formula & space group & system & functional & percentage ratio of third-order to harmonic forces under classical thermal sampling & 4ph percentage of the scattering rate of heat-carrying modes & 100 × κ$_{C}$/(κ$_{P}$ + κ$_{C}$) \\
\hline
Li$_{2}$Nb$_{2}$SeS$_{3}$ & P3m1, No. 156 & 600 K & DFT (r2SCAN) & 20 & 12 & 5 \\